First-principles data

formula  case  theory  remark  thermochemical threshold energy at 0 K [eV]
gas-phase dissociative ionization e⁻ + InMe2(NH2) → InMe2 + NH2⁺ + 2 e⁻  -  B2GP-PLYP-D3(BJ)//ωB97X-D3(BJ)  not checked against measurements  14.33
gas-phase dissociative electron attachment e⁻ + SbH2(iPr) → SbH2 + iPr⁻  -  ωB97M-V//ωB97X-D3(BJ)  not checked against measurements  2.39
gas-phase dissociative ionization e⁻ + MoCp2Me2 → MoCpMe2⁺ + Cp + 2 e⁻  -  PBE0-D3(BJ)//ωB97X-D3(BJ)  not checked against measurements; a ground state's spin is unsure  9.67
loss of Cl⁻ from CH2(SiCl3)2 on gas-phase electron attachment to leave neutral SiCl3CH2SiCl2  parent molecule: bis(trichlorosilyl)methane  CCSD(T)//ωB97X-D3(BJ)  not checked against measurements  1.25
GeF4⁻ formation by DEA to GeF4(py) with loss of pyridine in the gas phase  py: pyridine  B2GP-PLYP-D3(BJ)//ωB97X-D3(BJ)  not checked against measurements  -0.55
gas-phase dipolar dissociation e⁻ + HfCl4(PH3) → HfCl4⁻ + PH3⁺ + e⁻  -  r2SCAN-D4//ωB97X-D3(BJ)  not checked against measurements  8.94
the gas-phase dissociative electron attachment e⁻ + ZnEt2(NHMe2) → ZnEt(NHMe2) + C2H5⁻  -  B2GP-PLYP-D3(BJ)//ωB97X-D3(BJ)  not checked against measurements  3.19
ionizing electron–molecule collision e + Pt(OH) → OH + Pt⁺ + 2e in the gas phase  -  ωB97M-V//ωB97X-D3(BJ)  not checked against measurements  11.59
loss of O⁻ from IO2 on gas-phase electron attachment to leave neutral IO  -  B2GP-PLYP-D3(BJ)//ωB97X-D3(BJ)  not checked against measurements  1.19
the gas-phase dissociative ionization e⁻ + MoBr(CO)4 → MoBr(CO)3 + CO⁺ + 2 e⁻  -  r2SCAN-D4//ωB97X-D3(BJ)  not checked against measurements  15.04
loss of I⁻ from GeI4 on gas-phase electron attachment to leave neutral GeI3  -  PBE0-D3(BJ)//ωB97X-D3(BJ)  not checked against measurements  -0.69
the gas-phase dissociative electron attachment e⁻ + HfHCl → HfCl⁻ + H  -  ωB97M-V//ωB97X-D3(BJ)  not checked against measurements; spin-contaminated  2.55
O–H bond scission on electron attachment to gas-phase OH giving O⁻ and neutral H  -  ωB97M-V//ωB97X-D3(BJ)  not checked against measurements  2.92
the gas-phase dissociative electron attachment e⁻ + SiEt(NMe2) → Si(NMe2) + C2H5⁻  -  PBE0-D3(BJ)//ωB97X-D3(BJ)  not checked against measurements  3.14
gas-phase dissociative ionization e⁻ + AlPhCl → AlCl + Ph⁺ + 2 e⁻  -  PBE0-D3(BJ)//ωB97X-D3(BJ)  not checked against measurements  10.22
dissociative ionization of gaseous HfI3 into HfI2 + I⁺ + 2 e⁻ by electron impact  -  PBE0-D3(BJ)//ωB97X-D3(BJ)  not checked against measurements; includes a large, rough spin-orbit shift  14.14